γ-MgAgSb, n-type carriers by HSE06 + spin-orbit coupling → (S²σ/τ)_max at T = 300 K 0.64 ×10¹⁰ W/(m K² s), (S²σ/τ)_max at T = 600 K 2.6 ×10¹⁰ W/(m K² s), (S²σ/τ)_max at T = 900 K 5.7 ×10¹⁰ W/(m K² s)
Ca$_{4}$MnO$_{5}$ (#87) by r2SCAN+U → average vibrational frequency of the calcium atoms 247 cm^-1, average vibrational frequency of the manganese atoms 151 cm^-1, average vibrational frequency of the oxygen atoms 347 cm^-1
Zn$_{2}$OS (#122) by r2SCAN meta-GGA (remark: without LO-TO splitting) → maximum zone-center phonon frequency (no LO-TO splitting) 476 cm^-1
NaLiNb2O4 (P-3m1), at 300 K by r2SCAN meta-GGA → phonon frequency below which 50% of the heat is carried for a grain size of 100 nm 179 cm^-1, phonon frequency below which 90% of the heat is carried for a grain size of 100 nm 297 cm^-1
SrMnOSe (#11), at a temperature of 300 K by r2SCAN meta-GGA → κ$_{L}$ along a in a single 100 nm grain 1.7 W/m·K, κ$_{L}$ along b in a single 100 nm grain 3.4 W/m·K, lattice thermal conductivity along the c axis within a single 100 nm grain 1.9 W/m·K
CdCON$_{2}$H$_{4}$Cl$_{2}$ (#2), hole carriers by HSE06 + spin-orbit coupling (remark: The holes are so heavy that they may hop rather than move in bands, which the calculation assumes) → (S²σ/τ)_max at T = 300 K 6.1 ×10¹⁰ W/(m K² s), (S²σ/τ)_max at T = 600 K 5.9 ×10¹⁰ W/(m K² s), (S²σ/τ)_max at T = 900 K 6.1 ×10¹⁰ W/(m K² s)
hemimorphite (Zn$_{4}$Si$_{2}$O$_{7}$(OH)$_{2}$·H$_{2}$O), n-type carriers by r2SCAN + spin-orbit coupling → absolute Seebeck coefficient S(T = 300 K) at doping level N = 1e+18 cm⁻³ -384 μV/K, absolute Seebeck coefficient S(T = 300 K) at doping level N = 1e+19 cm⁻³ -195 μV/K, absolute Seebeck coefficient S(T = 300 K) at doping level N = 1e+20 cm⁻³ -60 μV/K
BaAg$_{2}$TiS$_{4}$ (#23) by r2SCAN meta-GGA → single-crystal elastic constant C11 79.6 GPa, single-crystal elastic constant C12 37.2 GPa, single-crystal elastic constant C13 31.4 GPa, single-crystal elastic constant C22 51.5 GPa, single-crystal elastic constant C23 25.3 GPa, single-crystal elastic constant C33 60.6 GPa
Hf$_{3}$ZrO$_{8}$ (#2) by r2SCAN meta-GGA → formation energy from the elements -3.79 eV per atom
La$_{2}$Mo$_{2}$O$_{7}$ (#88) by HSE06 hybrid DFT → ion-clamped dielectric constant 6.08, real part of the refractive index 2.47, n$_{max}$ − n$_{min}$ 0.016, reflectance R (hν < E$_{g}$) 0.179, electronic polarizability 22.5 Å³ per formula unit
CaBe$_{2}$Ge$_{2}$ (#129) by r2SCAN meta-GGA → plasma frequency along the a axis 6.5 eV, Drude plasma energy ħω_p in the c direction 1.9 eV
La$_{2}$YScO$_{6}$ (#14), at a temperature of 300 K by r2SCAN meta-GGA → phonon frequency below which 50% of the heat is carried for a grain size of 100 nm 62 cm^-1, phonon frequency below which 90% of the heat is carried for a grain size of 100 nm 233 cm^-1